Simulation summary

SCAN run on SnPb3O4 (I4mm) finished: direction-averaged hole mass mh (harmonic mean) = 3.243 m_e
DFT-PBE run on Mg2GeSiO6 (R3) finished: direction-averaged hole mass mh (harmonic mean) = 2.277 m_e, arithmetic mean of the Voigt and Reuss shear moduli = 104.9 GPa, aggregate Young's modulus Y (VRH) = 262.7 GPa, single-crystal elastic constant C11 = 375.1 GPa, single-crystal elastic constant C12 = 134.5 GPa
DFT-r2SCAN run on potassium thallium iodide (KTlI2) (P-3m1) finished: direction-averaged hole mass mh (harmonic mean) = 1.168 m_e, arithmetic mean of the Voigt and Reuss shear moduli = 5.82 GPa, aggregate Young's modulus Y (VRH) = 15.35 GPa, single-crystal elastic constant C11 = 18.32 GPa, single-crystal elastic constant C12 = 11.51 GPa
rev-vdW-DF2 run on manganous chloride (MnCl2) (C2/m), under +1.5% shear between [010] and [100] (remark: doubtful) finished: direction-averaged hole mass mh (harmonic mean) = 2.048 m_e